Simulation summary

Task: estimate the optB88-vdW//PBE0-D3(BJ) result for the gas-phase reaction CH3C(CH3)NH → CH3CNH + CH3.
Answer: ΔH_rxn at 298 K 349.9 kJ/mol

Q: What does ωB97M-V//ωB97X-D3(BJ) give for the gas-phase ligand exchange SnCl2 + Al(CH3)3 → Sn(CH3)Cl + Al(CH3)2Cl (remark: not checked against measurements)?
A: The heat of reaction ΔH at 298 K is -17.3 kJ/mol, the free enthalpy of reaction Δ_rG at 100 °C and 1 bar is -21.2 kJ/mol, the free enthalpy of reaction Δ_rG at 200 °C and 1 bar is -22.4 kJ/mol, the free enthalpy of reaction Δ_rG at 300 °C and 1 bar is -23.7 kJ/mol and the free enthalpy of reaction Δ_rG at 400 °C and 1 bar is -25.0 kJ/mol.